At the r2SCAN level, TiCo2Pt in P4/mmm shows an interband part of Im ε(ω) at a photon energy of 3 eV of 28 and an interband part of Im ε(ω) at a photon energy of 5 eV of 6.7. At the r2SCAN+rVV10 shifted to the HSE06 gap level, Rb3Bi2Cl6F3 in P-3m1 shows a n(E ⊥ c) at 589 nm of 1.84 and a refractive index n_c at 589 nm of 1.83. At the r2SCAN+rVV10 level, Ba3P4 in Fdd2 shows a C44 of 22.6 GPa, a C55 of 19.5 GPa and a C66 of 26.4 GPa. According to r2SCAN+rVV10, C16H12Cl2N4Zn in P-1 has a H 1s PDOS per atom integrated over occupied states of 0.7, a centroid of the occupied H 1s PDOS (E_VBM = 0) of -5.60 eV, a Cl 3p PDOS per atom integrated over occupied states of 5.7 and a centroid of the occupied Cl 3p PDOS (E_VBM = 0) of -1.14 eV. At the r2SCAN level, IrPt2Ge4 in C2/m shows a plasma frequency ω_p of 3.70 eV, a square root of the mean-square Fermi velocity of 6.31 ×10⁵ m/s, an electrical resistivity times electron MFP of 24.0 ×10⁻¹⁶ Ω m², a min. plasma freq. of 2.25 eV, a ħω_p (max) of 4.83 eV and a resistivity–mean free path product along the best axis of 14.7 ×10⁻¹⁶ Ω m². At the r2SCAN level, Suzuki-type Li6MgCl8 in Fm-3m shows an energy above the convex hull of 0.0 meV/atom, a cohesion energy of 3.53 eV atom⁻¹ and a crystal density of 2.14 g/cm^3. At the r2SCAN level, Ba2In7Sn in P-4m2 shows an In–In nearest-neighbor distance of 2.83 Å, a nearest-neighbour bond length d(In–Sn) of 2.98 Å and a nearest-neighbour bond length d(Ba–In) of 3.87 Å. At the r2SCAN level, Sc4Au3Zn in R-3m shows a C11 of 172 GPa, a C12 of 81.1 GPa, a C13 of 68.7 GPa, a C33 of 171 GPa, a C44 of 38.2 GPa and a C14 of -13.8 GPa. According to r2SCAN, TlScS2 in R-3m has a nearest-neighbour bond length d(Sc–S) of 2.60 Å and a nearest-neighbour bond length d(Tl–S) of 3.19 Å. According to r2SCAN, HfNiZn2 in Cmcm has a Hf 5d PDOS per atom integrated over occupied states of 3.5, a hafnium 5d band centre (filled states only, Fermi level at zero) of -2.40 eV, a Ni 3d PDOS per atom integrated over occupied states of 8.9, a nickel 3d band centre (filled states only, Fermi level at zero) of -2.11 eV, a Zn 3d PDOS per atom integrated over occupied states of 9.9 and a zinc 3d band centre (filled states only, Fermi level at zero) of -7.41 eV. According to r2SCAN, Ti2MoGe in P4/mmm has a Ge 4p PDOS per atom integrated over occupied states of 3.2 and a germanium 4p band centre (filled states only, Fermi level at zero) of -3.69 eV. According to r2SCAN+U, NiCo3O8 in C2/m has an average volume per atom of 10.2 Å³/atom.